Computed values

crystal; space group; functional; computed band-gap energy [eV]
Ag2HgGeSe3S; Cm; DFT-HSE06; 0.83